| Formula | Method | Theoretical energy gap [eV] |
|---|---|---|
| rutile-type FeF2 | PBE | 0.38 |